Computed values

MS-PBEl run on La2Pt3SnSi4 [P-4m2] finished: electronic density of states near the Fermi level (within about 0.4 eV) = 0.288 states/eV per atom
r²SCAN run on SrY2Al9 [R-3m], Zr substituting for Sr, 1 in 4 finished: electronic density of states near the Fermi level (within about 0.4 eV) = 0.440 states/eV per atom
GGA-PBEsol run on V4W3Cr [P4/mmm], neutral V vacancy (14-fold site), 32-atom cell finished: electronic density of states near the Fermi level (within about 0.4 eV) = 0.958 states/eV per atom
r²SCAN run on Y2PtAl6Ge4 [R-3m], Si replacing Ge (Si_Ge) (7-fold site), substituted fraction x = 1/16 finished: electronic density of states near the Fermi level (within about 0.4 eV) = 0.212 states/eV per atom
r2SCAN+SOC run on Sr3TaTi2O9 [P-3m1], neutral Ta antisite on the Ti site (Ta_Ti), 45-atom host supercell finished: electronic density of states near the Fermi level (within about 0.4 eV) = 0.208 states/eV per atom
r2SCAN+SOC run on rock salt ZrN [Fm-3m], Ag replacing Zr (Ag_Zr), substituted fraction x = 1/27 finished: electronic density of states near the Fermi level (within about 0.4 eV) = 0.285 states/eV per atom
r2SCAN+SOC run on Hf6RuIn2 [P-62m] finished: electronic density of states near the Fermi level (within about 0.4 eV) = 0.950 states/eV per atom
r²SCAN run on FeCo2Ni4 [R3m], Li replacing Ni (Li_Ni) (next to 3 Co and 9 Ni), 25% Li substitution finished: electronic density of states near the Fermi level (within about 0.4 eV) = 0.806 states/eV per atom, electron spin polarization in an energy window around E_F = -66.10 %, net spin magnetisation per cell = 8.491 μ_B, maximum site-projected spin moment = 2.894 μ_B